Formula, Case, Method, Remark, Quadrupole coupling C_Q of ⁶⁷Zn [MHz]
"InGaZnO4 (amorphous, quench rate = 270 K/ps)", "Zn atom (bonded to 4 O and 1 H; to 5 O without the defect; 1.93 Å from the defect) at an O vacancy holding one H (charge +1; as H on metal; the missing O was bonded to 2 In and 2 Zn; nearest metals Zn at 1.7 Å, Zn at 2.0 Å, In at 2.1 Å, In at 3.0 Å and In at 3.5 Å)", LAK on r²SCAN geometries, such values missed their lab check; a learned potential made the glass, 25.0